Calculated properties

Calculations on ordered Ta0.5Nb0.5Cr2 (F-43m, No. 216) (constrained to the HfNbCr4 lattice) with PBEsol yield a calculated electronic band gap of 0.00 eV.

Calculations on SrInBi (P3m1, No. 156) with WC yield a calculated electronic band gap of 0.25 eV.

With HISS+SOC, we obtain for HfPdNi2Ge2 (P4mm, No. 99) a calculated electronic band gap of 0.00 eV.

With vdW-DF-C09, we obtain for RhCu3 (P-6m2, No. 187) a calculated electronic band gap of 0.00 eV.